Calculated properties

formula & case & theory & remark & result \\
\hline
reaction RhCp(CO)2* → Rh(CO)2* + (Cp)* on Rh(211) precovered with 7.9 O per nm² & A = 1.78 nm² & harmonic transition-state theory on rev-vdW-DF2 & this method missed its lab check on clean surfaces' barriers; the layer rearranges into a higher form than its reference, and a lower one may exist; an adsorbate's ring lies on the surface, and has nearly left its metal; may be too fast, as any rise to the separated fragments isn't counted & decadic logarithm of the forward rate coefficient in s⁻¹ at 200 °C 6.4; decadic logarithm of the forward rate coefficient in s⁻¹ at 300 °C 7.6; decadic logarithm of the forward rate coefficient in s⁻¹ at 400 °C 8.5 \\
decomposition of surface-bound MoOF$_{4}$ to surface-bound MoF$_{4}$ and O on Mo(110) with 10.7 coadsorbed H atoms per nm² & A = 1.12 nm² & harmonic transition-state theory on rev-vdW-DF2 & this method missed its lab check on clean surfaces' barriers; may be too fast, as any rise to the separated fragments isn't counted & decadic logarithm of the forward rate coefficient in s⁻¹ at 200 °C 10.3; decadic logarithm of the forward rate coefficient in s⁻¹ at 300 °C 10.8; decadic logarithm of the forward rate coefficient in s⁻¹ at 400 °C 11.1; log10 of the probability of reaction per impinging gas molecule at 300 °C, provided the layer does not block it 0.0 \\
the reaction Ir(CH2CHCH2)(CO)3* → Ir(CH2CCH2)(CO)3* + H* on Ir(211) precovered with 7.7 NH per nm² & 1.82 nm² cell & harmonic transition-state theory on rev-vdW-DF2 & this method missed its lab check on clean surfaces' barriers; an adsorbed state may be short-lived; it may split as it lands; the barrier may be far too high, as the path may not begin at the reactant's lowest pose; may be too fast, as any rise to the separated fragments isn't counted & decadic logarithm of the forward rate coefficient in s⁻¹ at 200 °C 8.0; decadic logarithm of the forward rate coefficient in s⁻¹ at 300 °C 8.9; decadic logarithm of the forward rate coefficient in s⁻¹ at 400 °C 9.5 \\